Relaxed structures from a DFT study of these cases:
- tricarbonyl(cycloheptatriene)molybdenum adsorbed on a full inhibitor layer of pyridine (bound by pyridine → C5H4N* + ½ H2; 4.5 per nm²) on bare TiN(100)
- the reaction Mo(cht)(CO)3 → C10H7MoO3* + H* (by C-H scission, on the surface's metal atoms; Mo(cht)(CO)3 = tricarbonyl(cycloheptatriene)molybdenum) at a full inhibitor layer of pyridine (bound by pyridine → C5H4N* + ½ H2; 4.5 per nm²) on bare TiN(100)
- the reaction [C5H4N]* + Mo(cht)(CO)3 → [C5H4N]Mo(cht)(CO)2* + CO (Mo(cht)(CO)3 = tricarbonyl(cycloheptatriene)molybdenum) at a full inhibitor layer of pyridine (bound by pyridine → C5H4N* + ½ H2; 4.5 per nm²) on bare TiN(100)
- the reaction Mo(cht)(CO)3 → Mo(cht)(CO)2* + CO* (Mo(cht)(CO)3 = tricarbonyl(cycloheptatriene)molybdenum) at a full inhibitor layer of pyridine (bound by pyridine → C5H4N* + ½ H2; 4.5 per nm²) on bare TiN(100)
- tricarbonyl(cycloheptatriene)molybdenum adsorbed on a full inhibitor layer of pyridine (bound by pyridine → C5H4N* + ½ H2; 4.5 per nm²), less one molecule per cell, on bare TiN(100)
- the reaction Mo(cht)(CO)3 → Mo(cht)(CO)2* + CO* (and then CO leaves to the gas; Mo(cht)(CO)3 = tricarbonyl(cycloheptatriene)molybdenum) at a full inhibitor layer of pyridine (bound by pyridine → C5H4N* + ½ H2; 4.5 per nm²), less one molecule per cell, on bare TiN(100)
- the reaction Mo(cht)(CO)3 → C10H7MoO3* + H* (by C-H scission, on the surface's metal atoms; Mo(cht)(CO)3 = tricarbonyl(cycloheptatriene)molybdenum) at a full inhibitor layer of pyridine (bound by pyridine → C5H4N* + ½ H2; 4.5 per nm²), less one molecule per cell, on bare TiN(100)
- the reaction [C5H4N]* + Mo(cht)(CO)3 → [C5H4N]Mo(cht)(CO)2* + CO (Mo(cht)(CO)3 = tricarbonyl(cycloheptatriene)molybdenum) at a full inhibitor layer of pyridine (bound by pyridine → C5H4N* + ½ H2; 4.5 per nm²), less one molecule per cell, on bare TiN(100)

They can include metastable forms and reference structures, such as a clean host or a free molecule. Learned potentials proposed many of the starting structures, and made any amorphous part.

A slab (C45H36MoN87O3Ti80), relaxed in r2SCAN+rVV10 with the first 80 atoms held:
252
Lattice="13.3585 0 0 0 13.3585 0 0 0 30" pbc="T T F"
N 0 0 6
N 6.679 0 6
Ti 4.676 0.668 6
Ti 11.355 0.668 6
N 2.672 1.336 6
N 9.351 1.336 6
Ti 0.668 2.004 6
Ti 7.347 2.004 6
N 5.343 2.672 6
N 12.023 2.672 6
Ti 3.34 3.34 6
Ti 10.019 3.34 6
N 1.336 4.008 6
N 8.015 4.008 6
Ti 6.011 4.676 6
Ti 12.691 4.676 6
N 4.008 5.343 6
N 10.687 5.343 6
Ti 2.004 6.011 6
Ti 8.683 6.011 6
N 0 6.679 6
N 6.679 6.679 6
Ti 4.676 7.347 6
Ti 11.355 7.347 6
N 2.672 8.015 6
N 9.351 8.015 6
Ti 0.668 8.683 6
Ti 7.347 8.683 6
N 5.343 9.351 6
N 12.023 9.351 6
Ti 3.34 10.019 6
Ti 10.019 10.019 6
N 1.336 10.687 6
N 8.015 10.687 6
Ti 6.011 11.355 6
Ti 12.691 11.355 6
N 4.008 12.023 6
N 10.687 12.023 6
Ti 2.004 12.691 6
Ti 8.683 12.691 6
Ti 0 0 8.112
Ti 6.679 0 8.112
N 4.676 0.668 8.112
N 11.355 0.668 8.112
Ti 2.672 1.336 8.112
Ti 9.351 1.336 8.112
N 0.668 2.004 8.112
N 7.347 2.004 8.112
Ti 5.343 2.672 8.112
Ti 12.023 2.672 8.112
N 3.34 3.34 8.112
N 10.019 3.34 8.112
Ti 1.336 4.008 8.112
Ti 8.015 4.008 8.112
N 6.011 4.676 8.112
N 12.691 4.676 8.112
Ti 4.008 5.343 8.112
Ti 10.687 5.343 8.112
N 2.004 6.011 8.112
N 8.683 6.011 8.112
Ti 0 6.679 8.112
Ti 6.679 6.679 8.112
N 4.676 7.347 8.112
N 11.355 7.347 8.112
Ti 2.672 8.015 8.112
Ti 9.351 8.015 8.112
N 0.668 8.683 8.112
N 7.347 8.683 8.112
Ti 5.343 9.351 8.112
Ti 12.023 9.351 8.112
N 3.34 10.019 8.112
N 10.019 10.019 8.112
Ti 1.336 10.687 8.112
Ti 8.015 10.687 8.112
N 6.011 11.355 8.112
N 12.691 11.355 8.112
Ti 4.008 12.023 8.112
Ti 10.687 12.023 8.112
N 2.004 12.691 8.112
N 8.683 12.691 8.112
Ti 4.679 0.657 10.233
Ti 11.373 0.673 10.224
Ti 0.662 1.995 10.25
Ti 7.33 2.003 10.227
N 5.337 2.667 10.245
N 12.029 2.681 10.247
Ti 10.025 3.35 10.233
N 8.024 4.013 10.242
Ti 6.031 4.666 10.222
Ti 12.714 4.673 10.231
Ti 1.976 6.01 10.228
Ti 8.66 6.035 10.225
N 6.673 6.674 10.241
N 13.354 6.683 10.246
Ti 4.679 7.337 10.231
N 2.672 8.008 10.246
Ti 0.664 8.667 10.232
Ti 7.36 8.68 10.237
Ti 3.329 10.015 10.232
Ti 10.006 10.038 10.239
N 1.331 10.688 10.228
Ti 12.671 11.35 10.237
Ti 6.024 11.374 10.241
N 4.006 12.017 10.247
N 10.683 12.032 10.242
Ti 1.999 12.714 10.24
Ti 8.675 12.672 10.234
N 6.684 0.002 10.254
N 2.673 1.328 10.258
N 9.351 1.337 10.252
Ti 3.327 3.302 10.251
N 1.339 3.995 10.257
N 4.001 5.328 10.25
N 10.689 5.355 10.25
Ti 11.363 7.368 10.25
N 9.356 8.027 10.253
N 5.343 9.352 10.253
N 12.016 9.356 10.277
N 8.01 10.684 10.258
N 13.355 13.353 10.259
N 4.687 0.661 12.228
Ti 9.355 1.356 12.239
Ti 3.998 5.325 12.233
Ti 10.695 5.359 12.237
Ti 5.333 9.339 12.242
N 11.348 0.724 12.268
N 0.687 1.96 12.312
N 7.391 2.04 12.267
Ti 8.037 4.029 12.348
N 5.981 4.639 12.272
N 12.683 4.721 12.279
N 2.019 5.964 12.282
N 8.715 6.042 12.281
N 7.301 8.647 12.274
N 0.658 8.708 12.264
N 10.03 10.044 12.291
Ti 1.344 10.678 12.262
N 12.688 11.338 12.258
N 1.966 12.667 12.289
Ti 6.694 0.019 12.435
Ti 5.346 2.667 12.36
Ti 12.017 2.693 12.416
N 3.338 3.327 12.442
N 10.026 3.357 12.419
Ti 1.336 3.983 12.38
Ti 0.009 6.703 12.425
Ti 6.654 6.655 12.407
N 4.669 7.328 12.409
N 11.354 7.35 12.42
Ti 2.681 7.995 12.351
Ti 9.352 8.031 12.364
Ti 12.015 9.367 12.385
N 3.348 10.006 12.377
Ti 7.998 10.685 12.431
N 6.012 11.348 12.42
Ti 4.017 12.005 12.352
Ti 10.66 12.042 12.423
N 8.674 12.704 12.408
Ti 13.33 13.34 12.401
Ti 2.682 1.297 12.456
N 5.746 2.064 14.418
N 7.758 4.726 14.417
C 6.95 5.839 14.446
N 2.062 7.622 14.409
N 8.979 8.674 14.418
O 1.357 10.654 14.432
C 11.287 12.507 14.409
N 3.728 12.606 14.397
N 12.582 12.974 14.43
C 3.126 0.477 14.487
C 6.451 0.888 14.461
C 12.738 3.116 14.458
N 0.631 3.682 14.451
C 0.792 7.107 14.458
C 8.224 9.818 14.452
O 12.066 9.507 14.631
H 4.545 10.944 15.306
H 8.883 3.321 15.423
H 4.876 3.656 15.4
H 9.824 7.068 15.402
H 3.759 8.278 15.384
C 5.446 2.739 15.53
C 8.227 4.179 15.542
H 2.224 4.478 15.496
C 2.759 7.876 15.525
C 9.199 7.949 15.518
C 4.069 11.906 15.485
H 0.879 0.046 15.575
C 1.243 4.019 15.59
C 1.567 10.559 15.552
H 9.555 12.1 15.603
C 10.584 12.442 15.629
C 13.18 13.18 15.608
C 6.925 0.475 15.71
H 11.137 2.464 15.723
C 12.121 2.922 15.696
C 6.488 6.259 15.695
C 0.224 6.922 15.722
H 5.811 7.106 15.744
C 12.106 9.989 15.724
C 7.599 10.139 15.663
H 6.948 11.005 15.703
C 2.906 0.973 15.776
H 12.569 6.539 15.79
H 7.531 12.937 15.768
H 2.443 1.946 15.888
C 8.62 8.258 16.733
C 5.843 2.317 16.786
C 0.669 3.816 16.835
C 7.868 4.643 16.798
C 2.239 7.667 16.789
C 7.779 9.362 16.801
C 3.827 12.357 16.77
C 11.113 12.974 16.829
C 12.508 13.234 16.832
C 3.235 0.245 16.913
C 6.623 1.173 16.873
C 12.755 3.264 16.886
C 6.935 5.667 16.871
C 0.934 7.197 16.883
Mo 12.042 10.919 17.404
H 8.798 7.619 17.587
H 4.08 11.739 17.622
H 10.474 13.3 17.639
H 13.012 0.302 17.691
H 5.568 2.891 17.661
H 1.204 4.109 17.73
H 8.269 4.168 17.684
H 2.823 7.908 17.667
H 7.276 9.614 17.73
H 6.98 0.823 17.837
H 12.266 3.097 17.841
H 6.585 6.024 17.834
H 3.032 0.646 17.901
H 0.483 7.039 17.857
C 0.494 10.568 18.039
H 11.902 8.155 18.233
H 9.827 9.342 18.226
O 1.519 10.389 18.543
C 10.67 9.777 18.734
C 11.904 9.073 18.819
H 9.649 11.651 18.906
C 10.559 11.121 19.172
C 11.591 11.836 19.799
H 11.435 12.912 19.845
H 0.298 8.395 19.85
C 12.711 8.9 20.092
H 12.163 8.175 20.714
C 12.584 11.347 20.732
C 13.04 10.098 20.915
H 13.012 12.12 21.364
H 0.424 9.94 21.691

A slab (C45H36MoN87O3Ti80), relaxed in r2SCAN+rVV10 with the first 80 atoms held:
252
Lattice="13.3585 0 0 0 13.3585 0 0 0 30" pbc="T T F"
N 0 0 6
N 6.679 0 6
Ti 4.676 0.668 6
Ti 11.355 0.668 6
N 2.672 1.336 6
N 9.351 1.336 6
Ti 0.668 2.004 6
Ti 7.347 2.004 6
N 5.343 2.672 6
N 12.023 2.672 6
Ti 3.34 3.34 6
Ti 10.019 3.34 6
N 1.336 4.008 6
N 8.015 4.008 6
Ti 6.011 4.676 6
Ti 12.691 4.676 6
N 4.008 5.343 6
N 10.687 5.343 6
Ti 2.004 6.011 6
Ti 8.683 6.011 6
N 0 6.679 6
N 6.679 6.679 6
Ti 4.676 7.347 6
Ti 11.355 7.347 6
N 2.672 8.015 6
N 9.351 8.015 6
Ti 0.668 8.683 6
Ti 7.347 8.683 6
N 5.343 9.351 6
N 12.023 9.351 6
Ti 3.34 10.019 6
Ti 10.019 10.019 6
N 1.336 10.687 6
N 8.015 10.687 6
Ti 6.011 11.355 6
Ti 12.691 11.355 6
N 4.008 12.023 6
N 10.687 12.023 6
Ti 2.004 12.691 6
Ti 8.683 12.691 6
Ti 0 0 8.112
Ti 6.679 0 8.112
N 4.676 0.668 8.112
N 11.355 0.668 8.112
Ti 2.672 1.336 8.112
Ti 9.351 1.336 8.112
N 0.668 2.004 8.112
N 7.347 2.004 8.112
Ti 5.343 2.672 8.112
Ti 12.023 2.672 8.112
N 3.34 3.34 8.112
N 10.019 3.34 8.112
Ti 1.336 4.008 8.112
Ti 8.015 4.008 8.112
N 6.011 4.676 8.112
N 12.691 4.676 8.112
Ti 4.008 5.343 8.112
Ti 10.687 5.343 8.112
N 2.004 6.011 8.112
N 8.683 6.011 8.112
Ti 0 6.679 8.112
Ti 6.679 6.679 8.112
N 4.676 7.347 8.112
N 11.355 7.347 8.112
Ti 2.672 8.015 8.112
Ti 9.351 8.015 8.112
N 0.668 8.683 8.112
N 7.347 8.683 8.112
Ti 5.343 9.351 8.112
Ti 12.023 9.351 8.112
N 3.34 10.019 8.112
N 10.019 10.019 8.112
Ti 1.336 10.687 8.112
Ti 8.015 10.687 8.112
N 6.011 11.355 8.112
N 12.691 11.355 8.112
Ti 4.008 12.023 8.112
Ti 10.687 12.023 8.112
N 2.004 12.691 8.112
N 8.683 12.691 8.112
Ti 4.679 0.657 10.236
Ti 11.371 0.674 10.231
Ti 7.331 2.001 10.23
N 5.337 2.668 10.245
Ti 10.026 3.35 10.236
N 8.023 4.012 10.243
Ti 6.031 4.668 10.223
Ti 12.716 4.671 10.23
N 10.688 5.35 10.25
Ti 1.977 6.009 10.23
Ti 8.658 6.035 10.225
N 6.672 6.675 10.242
N 13.355 6.681 10.242
Ti 4.677 7.339 10.234
Ti 11.358 7.35 10.237
N 2.676 8.007 10.246
N 9.356 8.025 10.249
Ti 0.683 8.66 10.218
Ti 7.358 8.678 10.238
N 12.017 9.355 10.249
Ti 3.328 10.018 10.239
Ti 9.99 10.043 10.222
N 1.332 10.689 10.227
Ti 6.027 11.375 10.246
Ti 12.68 11.369 10.228
N 4.008 12.017 10.247
N 10.683 12.034 10.239
Ti 2.002 12.714 10.243
Ti 8.676 12.676 10.24
N 6.683 0.002 10.26
N 2.672 1.328 10.261
N 9.351 1.337 10.252
Ti 0.66 1.991 10.258
N 12.028 2.68 10.251
Ti 3.327 3.303 10.252
N 1.339 3.994 10.257
N 4.002 5.329 10.252
N 5.343 9.354 10.256
N 8.006 10.685 10.257
N 13.356 13.357 10.263
N 4.685 0.663 12.233
Ti 9.36 1.35 12.241
Ti 4.001 5.331 12.235
Ti 10.692 5.361 12.237
Ti 5.33 9.339 12.246
Ti 12.016 9.355 12.24
N 11.347 0.718 12.286
N 0.683 1.962 12.323
N 7.389 2.038 12.274
Ti 8.031 4.027 12.348
N 5.982 4.645 12.279
N 12.684 4.724 12.275
N 2.019 5.97 12.29
N 8.718 6.042 12.277
N 7.306 8.649 12.281
N 0.653 8.71 12.259
N 10.043 10.041 12.288
Ti 1.343 10.677 12.257
N 12.686 11.33 12.29
N 1.965 12.663 12.289
Ti 6.692 0.027 12.449
Ti 5.341 2.67 12.356
Ti 12.02 2.698 12.423
N 3.337 3.329 12.441
N 10.026 3.357 12.418
Ti 1.34 3.982 12.378
Ti 0.008 6.703 12.419
Ti 6.662 6.659 12.41
N 4.67 7.33 12.412
N 11.356 7.357 12.415
Ti 2.674 7.997 12.355
Ti 9.356 8.035 12.362
N 3.344 10.008 12.391
Ti 7.996 10.683 12.429
N 6.012 11.349 12.426
Ti 4.015 12.004 12.35
Ti 10.672 12.018 12.396
N 8.679 12.704 12.411
Ti 13.321 13.334 12.391
Ti 2.676 1.294 12.457
N 5.728 2.098 14.414
N 0.64 3.71 14.449
N 7.771 4.733 14.418
N 2.03 7.658 14.425
N 9.029 8.7 14.432
C 11.236 12.519 14.426
N 3.719 12.598 14.391
C 3.105 0.461 14.491
C 6.421 0.915 14.489
C 12.729 3.179 14.464
C 7.016 5.882 14.453
C 0.756 7.146 14.459
C 8.258 9.837 14.452
O 1.279 10.671 14.488
N 12.534 12.998 14.534
H 4.876 3.733 15.338
H 4.586 10.95 15.279
H 8.856 3.288 15.409
H 3.698 8.35 15.425
H 9.369 12.291 15.415
C 5.432 2.814 15.502
C 8.26 4.188 15.535
H 2.249 4.495 15.475
H 9.991 7.188 15.452
C 2.687 7.968 15.549
C 4.095 11.902 15.47
C 10.395 12.618 15.524
C 1.251 4.075 15.58
C 9.358 8.066 15.558
C 1.405 10.695 15.617
C 12.991 0.029 15.712
H 0.664 0.361 15.749
H 11.079 2.683 15.735
C 12.085 3.09 15.701
C 6.662 6.377 15.711
C 0.148 7.022 15.712
O 11.964 9.666 15.732
C 7.702 10.211 15.679
H 7.015 11.05 15.707
C 6.865 0.53 15.76
C 2.891 0.949 15.785
H 12.493 6.635 15.764
H 6.042 7.267 15.767
H 2.424 1.92 15.907
H 7.443 12.979 15.859
C 11.975 10.247 16.741
C 10.832 13.157 16.746
C 5.819 2.431 16.773
C 0.655 3.957 16.825
C 7.996 4.707 16.792
C 2.114 7.846 16.804
C 8.899 8.467 16.801
C 3.873 12.35 16.757
C 12.193 0.115 16.871
C 3.255 0.225 16.913
C 6.571 1.272 16.898
C 12.713 3.473 16.881
C 7.146 5.801 16.88
C 0.807 7.38 16.88
C 8.013 9.535 16.853
H 10.111 0.099 17.495
H 5.556 3.042 17.626
H 4.16 11.743 17.605
H 12.585 0.665 17.718
H 8.411 4.23 17.672
H 1.19 4.275 17.711
H 9.189 7.911 17.684
H 2.669 8.143 17.685
H 12.198 3.391 17.833
H 6.883 6.216 17.848
H 0.31 7.297 17.842
H 7.56 9.838 17.793
H 3.061 0.618 17.906
H 6.913 0.941 17.874
Mo 11.971 11.368 18.324
C 0.577 11.315 18.377
O 1.7 11.234 18.651
H 9.338 9.822 19.024
H 8.996 12.124 19.147
H 11.358 8.627 19.36
C 10.156 10.387 19.45
C 9.949 11.772 19.529
H 10.602 0.44 19.619
C 11.35 9.66 19.69
C 10.888 12.789 19.906
H 0.036 9.562 20.206
C 12.534 10.223 20.199
C 12.128 12.635 20.482
H 12.737 0.167 20.592
C 12.572 11.375 21.181
H 0.239 11.505 21.526
H 11.956 11.176 22.068

A slab (C45H36MoN87O3Ti80), relaxed in r2SCAN+rVV10 with the first 80 atoms held:
252
Lattice="13.3585 0 0 0 13.3585 0 0 0 30" pbc="T T F"
N 0 0 6
N 6.679 0 6
Ti 4.676 0.668 6
Ti 11.355 0.668 6
N 2.672 1.336 6
N 9.351 1.336 6
Ti 0.668 2.004 6
Ti 7.347 2.004 6
N 5.343 2.672 6
N 12.023 2.672 6
Ti 3.34 3.34 6
Ti 10.019 3.34 6
N 1.336 4.008 6
N 8.015 4.008 6
Ti 6.011 4.676 6
Ti 12.691 4.676 6
N 4.008 5.343 6
N 10.687 5.343 6
Ti 2.004 6.011 6
Ti 8.683 6.011 6
N 0 6.679 6
N 6.679 6.679 6
Ti 4.676 7.347 6
Ti 11.355 7.347 6
N 2.672 8.015 6
N 9.351 8.015 6
Ti 0.668 8.683 6
Ti 7.347 8.683 6
N 5.343 9.351 6
N 12.023 9.351 6
Ti 3.34 10.019 6
Ti 10.019 10.019 6
N 1.336 10.687 6
N 8.015 10.687 6
Ti 6.011 11.355 6
Ti 12.691 11.355 6
N 4.008 12.023 6
N 10.687 12.023 6
Ti 2.004 12.691 6
Ti 8.683 12.691 6
Ti 0 0 8.112
Ti 6.679 0 8.112
N 4.676 0.668 8.112
N 11.355 0.668 8.112
Ti 2.672 1.336 8.112
Ti 9.351 1.336 8.112
N 0.668 2.004 8.112
N 7.347 2.004 8.112
Ti 5.343 2.672 8.112
Ti 12.023 2.672 8.112
N 3.34 3.34 8.112
N 10.019 3.34 8.112
Ti 1.336 4.008 8.112
Ti 8.015 4.008 8.112
N 6.011 4.676 8.112
N 12.691 4.676 8.112
Ti 4.008 5.343 8.112
Ti 10.687 5.343 8.112
N 2.004 6.011 8.112
N 8.683 6.011 8.112
Ti 0 6.679 8.112
Ti 6.679 6.679 8.112
N 4.676 7.347 8.112
N 11.355 7.347 8.112
Ti 2.672 8.015 8.112
Ti 9.351 8.015 8.112
N 0.668 8.683 8.112
N 7.347 8.683 8.112
Ti 5.343 9.351 8.112
Ti 12.023 9.351 8.112
N 3.34 10.019 8.112
N 10.019 10.019 8.112
Ti 1.336 10.687 8.112
Ti 8.015 10.687 8.112
N 6.011 11.355 8.112
N 12.691 11.355 8.112
Ti 4.008 12.023 8.112
Ti 10.687 12.023 8.112
N 2.004 12.691 8.112
N 8.683 12.691 8.112
Ti 4.676 0.659 10.24
Ti 11.37 0.674 10.227
Ti 7.329 2.007 10.226
N 12.03 2.679 10.249
Ti 10.03 3.348 10.231
N 8.016 4.015 10.245
Ti 5.997 4.679 10.244
Ti 12.72 4.676 10.227
N 4.001 5.329 10.247
N 10.688 5.348 10.245
Ti 8.656 6.033 10.223
N 0.003 6.675 10.243
Ti 4.663 7.309 10.244
Ti 11.349 7.347 10.231
Ti 0.681 8.643 10.203
Ti 7.351 8.68 10.245
N 12.016 9.354 10.235
Ti 3.349 10.014 10.232
Ti 9.986 10.044 10.221
N 1.334 10.687 10.232
Ti 6.026 11.379 10.245
Ti 12.668 11.378 10.214
N 10.681 12.034 10.244
Ti 2.006 12.721 10.227
Ti 8.68 12.672 10.24
N 6.684 0.004 10.255
N 13.357 0.002 10.252
N 2.675 1.338 10.258
N 9.351 1.337 10.25
Ti 0.662 1.991 10.255
N 5.337 2.67 10.257
Ti 3.338 3.335 10.26
N 1.34 3.996 10.267
Ti 2.011 5.999 10.253
N 6.67 6.675 10.252
N 2.677 8.006 10.254
N 9.351 8.026 10.251
N 5.343 9.346 10.26
N 8.003 10.684 10.26
N 4.009 12.018 10.251
N 4.69 0.662 12.236
Ti 9.359 1.347 12.237
Ti 10.692 5.359 12.233
N 0.644 8.725 12.236
Ti 12.021 9.352 12.212
Ti 1.342 10.683 12.203
N 11.343 0.707 12.293
N 0.687 1.96 12.32
N 7.394 2.042 12.261
Ti 8.04 4.018 12.348
N 5.985 4.646 12.294
N 12.679 4.72 12.278
N 2.009 5.982 12.317
N 8.723 6.043 12.262
N 7.307 8.648 12.293
Ti 5.328 9.341 12.251
N 10.047 10.047 12.284
N 12.706 11.315 12.263
N 1.961 12.661 12.287
Ti 6.694 0.013 12.434
Ti 2.681 1.306 12.449
Ti 5.348 2.669 12.38
Ti 12.016 2.685 12.42
N 3.332 3.311 12.417
N 10.024 3.353 12.41
Ti 1.327 3.988 12.396
Ti 6.67 6.662 12.428
Ti 13.355 6.691 12.409
N 4.673 7.347 12.408
N 11.353 7.358 12.407
Ti 2.662 8.007 12.37
Ti 9.36 8.038 12.366
N 3.328 10.015 12.4
Ti 7.991 10.677 12.44
N 6.01 11.349 12.428
Ti 4.005 12.006 12.363
Ti 10.675 12.021 12.413
N 8.685 12.7 12.414
Ti 13.331 13.341 12.38
Ti 3.992 5.334 12.472
H 3.959 5.294 14.24
N 5.798 2.063 14.426
N 7.845 4.732 14.401
C 7.131 5.903 14.447
C 0.648 7.261 14.443
N 1.876 7.866 14.42
N 9.093 8.745 14.442
N 3.67 12.62 14.411
C 3.132 0.517 14.479
C 6.505 0.889 14.452
C 12.73 3.091 14.463
N 0.593 3.711 14.455
C 8.275 9.848 14.47
C 11.422 12.318 14.451
N 12.654 12.914 14.45
H 8.95 3.281 15.366
H 4.996 3.687 15.406
H 3.338 8.958 15.386
H 4.442 10.954 15.359
H 0.915 0.248 15.511
C 5.571 2.772 15.537
C 8.4 4.208 15.499
H 2.148 4.598 15.474
H 10.191 7.328 15.455
C 2.348 8.527 15.484
C 4.003 11.934 15.511
C 1.186 4.101 15.59
C 13.274 7.329 15.633
C 9.546 8.194 15.57
C 13.314 13.118 15.594
C 7.066 0.501 15.672
H 11.181 2.32 15.732
C 12.132 2.843 15.702
C 6.921 6.483 15.698
H 12.318 6.82 15.688
C 7.781 10.246 15.716
H 9.901 11.468 15.692
C 10.876 11.938 15.678
H 7.691 12.975 15.705
C 2.99 1.08 15.751
H 2.599 2.087 15.838
H 6.338 7.397 15.768
H 7.041 11.037 15.76
C 1.612 8.686 16.647
C 8.279 4.803 16.743
C 0.367 8.069 16.72
C 6.835 1.228 16.835
C 6.05 2.37 16.772
C 0.615 3.878 16.834
C 7.506 5.953 16.843
C 9.187 8.658 16.826
C 3.827 12.444 16.785
C 12.816 12.732 16.828
C 3.324 0.376 16.9
C 12.747 3.227 16.888
C 8.238 9.668 16.896
C 11.567 12.13 16.87
H 4.866 5.287 17.212
H 2.717 6.286 17.212
O 5.018 9.32 17.202
H 2.014 9.269 17.465
H 8.764 4.36 17.605
H 13.11 8.175 17.608
H 4.106 11.851 17.646
H 5.824 2.956 17.653
H 1.128 4.204 17.73
H 9.585 8.188 17.716
H 0.046 12.909 17.72
H 7.26 0.903 17.78
H 12.278 3.02 17.845
H 7.374 6.45 17.798
H 11.136 11.808 17.813
H 3.2 0.833 17.877
H 7.862 10 17.858
C 4.805 8.553 18.053
C 4.402 5.387 18.187
C 3.088 5.996 18.189
H 1.38 6.865 19.025
H 6.188 4.727 19.065
C 5.182 5.066 19.293
C 2.299 6.346 19.272
Mo 4.505 7.338 19.523
C 6.349 7.872 19.962
O 7.449 8.199 20.12
C 3.854 8.978 20.438
C 4.876 5.151 20.688
C 2.539 6.148 20.677
O 3.47 9.96 20.903
C 3.707 5.672 21.277
H 1.797 6.572 21.34
H 5.688 4.913 21.362
H 3.728 5.73 22.36
